First-principles data

r2SCAN meta-GGA run on SrMg₄S₅ (space group C2/m) finished: static dielectric constant κ = 19